At the DFT (PBEsol) level, Sr2Zn2Sb2O in P63/mmc shows a lowest optical phonon frequency at Γ (imaginary shown as negative) of 39.79 1/cm. At the rVV10 level, ClBr in P2$_1$/c shows a lowest optical phonon frequency at Γ (imaginary shown as negative) of 27.11 1/cm. At the MACE-MPA-0 (machine-learned potential) level, CaBaLi$_2$Sb$_2$ in P$\bar{3}$m1 shows a lowest optical phonon frequency at Γ (imaginary shown as negative) of 70.09 1/cm. At the SevenNet-0 (machine-learned potential) level, RhLi$_2$Sb in F$\bar{4}$3m shows a lowest optical phonon frequency at Γ (imaginary shown as negative) of 131.4 1/cm. At the rVV10 level, VSe$_2$ in R3m shows a lowest optical phonon frequency at Γ (imaginary shown as negative) of 117.4 1/cm. At the PET-OMAD-S (machine-learned potential) level, Sc$_3$GaN$_3$As in P3m1 (remark: doubtful: it relaxed to a cell whose proportions differ from the given one's by over 8%) shows a lowest optical phonon frequency at Γ (imaginary shown as negative) of -31.09 1/cm. At the r2SCAN meta-GGA level, Ga5P2As3 in R3m shows a lowest optical phonon frequency at Γ (imaginary shown as negative) of 49.17 1/cm, a directionally averaged lattice thermal conductivity κ$_L$ at 300 K of 33.73 W m⁻¹ K⁻¹, an in-plane (⊥ c) lattice thermal conductivity at 300 K of 37.12 W m⁻¹ K⁻¹ and a Tr(κ$_L$)/3 at 300 K with zero isotopic mass variance of 34.54 W m⁻¹ K⁻¹. At the r2SCAN meta-GGA level, Gd2S3-type Sc$_2$O$_3$ shows a lowest optical phonon frequency at Γ (imaginary shown as negative) of 94.06 1/cm, a one-third of the trace of the high-frequency dielectric tensor of 5.148 and a mean long-wavelength refractive index of 2.269. Experiment gives Sc2O3 (Ia-3) an electronic permittivity of 3.96 (square of refractive index). Experiment gives Sc2O3 (cubic, Ia-3) a refractive index of 1.9943 (at 589 nm). At the PET-MAD-S 1.6 (machine-learned potential) level, hexagonal WSi2 in P6222 (+1.6% uniaxial strain along [11-20], other dimensions held) shows a lowest optical phonon frequency at Γ (imaginary shown as negative) of 144.7 1/cm. According to r2SCAN meta-GGA, Ga$_2$Cu$_2$SeTe$_3$ in C2 ((001) in-plane biaxial strain of -3.6%) has a lowest optical phonon frequency at Γ (imaginary shown as negative) of 57.78 1/cm. According to DFT (PBEsol), Ga$_3$InSbAs$_3$ in Amm2 has a lowest optical phonon frequency at Γ (imaginary shown as negative) of 44.07 1/cm. At the PET-OMAD-S+D3(BJ) (machine-learned potential) level, InAg$_2$LaO$_4$ in P$\bar{3}$m1 shows a lowest optical phonon frequency at Γ (imaginary shown as negative) of 15.36 1/cm. At the PET-OMAD-S (machine-learned potential) level, Rh$_4$TiZn$_3$ in P4/mmm (using the Al$_3$TiRh$_4$ cell parameters) shows a lowest optical phonon frequency at Γ (imaginary shown as negative) of 95.45 1/cm. At the r2SCAN+D3(BJ) level, Cu$_2$BaS$_2$ in I4$_1$/amd shows a lowest optical phonon frequency at Γ (imaginary shown as negative) of 29.07 1/cm, a one-third of the trace of the high-frequency dielectric tensor of 5.477 and a mean long-wavelength refractive index of 2.340. According to DFT (PBEsol), GaAg$_3$ in Pm$\bar{3}$m ((111) in-plane biaxial strain of +1.6%) has a lowest optical phonon frequency at Γ (imaginary shown as negative) of 82.52 1/cm. According to DFT (PBEsol), Al$_4$Ga$_3$InAs$_8$ in R3m (using the InGa$_3$Al$_4$P$_8$ cell parameters) has a lowest optical phonon frequency at Γ (imaginary shown as negative) of 22.30 1/cm. At the HSE06 hybrid DFT level, HfTi2N2 in Immm (at 10 GPa) shows a lowest optical phonon frequency at Γ (imaginary shown as negative) of 164.7 1/cm. According to DFT (PBEsol), Al$_2$GaInN$_4$ in R$\bar{3}$m ([0001] axis strained uniaxially by -1%) has a lowest optical phonon frequency at Γ (imaginary shown as negative) of 107.9 1/cm, a directionally averaged lattice thermal conductivity κ$_L$ at 300 K of 10.70 W m⁻¹ K⁻¹, an in-plane (⊥ c) lattice thermal conductivity at 300 K of 11.79 W m⁻¹ K⁻¹, a lattice contribution to the c-axis thermal conductivity at 300 K of 8.524 W m⁻¹ K⁻¹ and a Tr(κ$_L$)/3 at 300 K with zero isotopic mass variance of 10.73 W m⁻¹ K⁻¹. At the DFT (PBEsol) level, NiV$_5$ in P2/m (remark: doubtful: it relaxed to a cell whose proportions differ from the given one's by over 8%) shows a lowest optical phonon frequency at Γ (imaginary shown as negative) of 144.9 1/cm. According to SOGGA, LiB in P6$_3$/mmc has a lowest optical phonon frequency at Γ (imaginary shown as negative) of 114.6 1/cm. At the DFT (PBEsol) level, GaIn$_4$N$_5$ in I$\bar{4}$ shows a lowest optical phonon frequency at Γ (imaginary shown as negative) of 121.0 1/cm. At the DFT (PBEsol) level, Bi$_2$TaHf$_3$P$_2$ in P3m1 shows a lowest optical phonon frequency at Γ (imaginary shown as negative) of 68.02 1/cm. According to PET-OMat-S (machine-learned potential), Zn$_5$Mn in Cmmm has a lowest optical phonon frequency at Γ (imaginary shown as negative) of 105.8 1/cm. According to r2SCAN meta-GGA, VNbO$_5$ in Ama2 ((001) in-plane biaxial strain of +3.6%) has a lowest optical phonon frequency at Γ (imaginary shown as negative) of 42.76 1/cm, a one-third of the trace of the high-frequency dielectric tensor of 3.450 and a mean long-wavelength refractive index of 1.857.